- Ga2O3 (C2/m), (-201) surface, β-gallia-type structure, axes b < c < a, β = 104°, 18.8 Å slab, relaxed in the 1×1 cell, a corrugated cut whose sides interlock by 0.03 Å, with Ga outermost on both sides, for the outermost O atom: r2SCAN outward displacement from the ideal bulk position 0.27 Å, in-plane displacement from the bulk position 0.80 Å, net Bader charge -1.25 e, shortest O-Ga interatomic distance 1.797 Å
- RuAl (Pm3̄m, cubic), (100) face, outermost Al atom on the Al-terminated side of a relaxed Ru/Al-terminated slab, 17.9 Å thick, 1×1 surface cell, interlayer spacing 1.49 Å at the cut: r2SCAN (remark: r2SCAN probably overstates the clean faces' magnetism) outward displacement from the ideal bulk position -0.21 Å, in-plane displacement from the bulk position 0.00 Å, net Bader charge 1.64 e, shortest Al-Ru interatomic distance 2.437 Å, local magnetic moment 0.00 μB
- Mo (Im3̄m, cubic), (310) face, topmost Mo site, optimized 1×1 slab, 15.9 Å thick, cut between layers with spacing d = 1.00 Å: r2SCAN (remark: r2SCAN probably overstates the clean faces' magnetism) outward displacement from the ideal bulk position -0.21 Å, in-plane displacement from the bulk position 0.10 Å, net Bader charge -0.14 e, minimum Mo-Mo distance 2.546 Å
- TiN (Fm3̄m, cubic), (211) face, bulk cleaved between layers separated by 0.86 Å, 15.5 Å slab with Ti and N in each outermost layer, after relaxation in the 1×1 cell, N lying 0.68 Å inward of the outermost atom: r2SCAN (remark: r2SCAN probably overstates the clean faces' magnetism) outward displacement from the ideal bulk position 0.00 Å, in-plane displacement from the bulk position 0.05 Å, net Bader charge -1.73 e, shortest N-Ti interatomic distance 1.989 Å, local magnetic moment 0.02 μB